Computed values

Task: estimate the HISS result for In3 Rh2 (P-3m1) (-2.4% uniaxial strain along [0001]).
Answer: density of states within about 0.2 eV of the Fermi energy 0.497 states/eV per atom, energy relative to the unstrained structure 6.584 meV atom⁻¹ and uniaxial stress (+ tensile, − compressive) -4.657 GPa

Q: What does optPBE-vdW give for As2 Ba1 Cr1 Ni1 (I-4m2) (at 8 GPa)?
A: The density of states within about 0.2 eV of the Fermi energy is 0.480 states/eV per atom, the electron spin polarization in an energy window around EF is 49.15 % and the max. atomic spin moment ms is 2.137 Bohr magnetons.